DFT results

| crystal | symmetry | system | method | remark | result | measured |
|---|---|---|---|---|---|---|
| In2SeS | P-6m2 | - | rev-vdW-DF2 | - | lattice constant a 3.972 Å; lattice constant c 16.62 Å; density 4.981 g/cm³; mean distance to the nearest neighbour 2.606 Å | - |
| TlGaSeTe | P3m1 | -2.4% biaxial strain in the (0001) plane | PBE+D3(BJ) | - | lattice constant a 3.996 Å; lattice constant c 16.86 Å; density 6.846 g/cm³; mean distance to the nearest neighbour 2.650 Å; shortest distance from Tl to its first shell of neighbours 2.623 Å; longest distance from Tl to its first shell of neighbours 2.864 Å | - |
| shandite (Ni3Pb2S2) | - | +1% biaxial strain parallel to (0001) | r2SCAN | - | lattice constant a 5.688 Å; lattice constant c 13.49 Å; density 8.629 g/cm³; mean distance to the nearest neighbour 2.351 Å; shortest distance from S to its first shell of neighbours 2.165 Å; longest distance from S to its first shell of neighbours 2.165 Å | unstrained Ni3Pb2S2 (shandite, R-3m): a = 5.576, c = 13.658 Å; unstrained Ni3Pb2S2 (shandite, R-3m): density 8.72 g/cm³ |
| Ni5Au3 | I4/mmm | -1% biaxial strain parallel to (110) | PBE | - | lattice constant a 5.477 Å; lattice constant c 7.199 Å; density 13.60 g/cm³; mean distance to the nearest neighbour 2.628 Å; shortest distance from Ni to its first shell of neighbours 2.628 Å; longest distance from Ni to its first shell of neighbours 2.739 Å | - |
| ScCd3 | Fm-3m | at 3 gigapascals | r2SCAN | - | lattice constant a 6.853 Å; density 7.888 g/cm³; mean distance to the nearest neighbour 2.967 Å; mean distance from the Sc site to its 8 nearest neighbours 2.967 Å | - |
| Nb2Mo5 | Fmmm | -1% uniaxial strain along [100] | PBEsol | - | lattice constant a 3.132 Å; lattice constant b 4.510 Å; lattice constant c 31.34 Å; density 9.988 g/cm³; mean distance to the nearest neighbour 2.698 Å; shortest distance from Mo to its first shell of neighbours 2.672 Å | - |
| CoZnO2 | P3m1 | -3% biaxial strain in the (0001) plane | LDA | not the ground state | lattice constant a 3.047 Å; lattice constant c 5.324 Å; density 6.064 g/cm³; mean distance to the nearest neighbour 1.902 Å; shortest distance from Co to its first shell of neighbours 1.891 Å; longest distance from Co to its first shell of neighbours 1.925 Å | - |
| ordered Si0.5Ge0.5 | Cm | - | PBEsol | - | lattice constant a 13.03 Å; lattice constant b 3.932 Å; lattice constant c 6.803 Å; density 3.899 g/cm³; mean distance to the nearest neighbour 2.380 Å; β of the conventional cell 100.0 ° | - |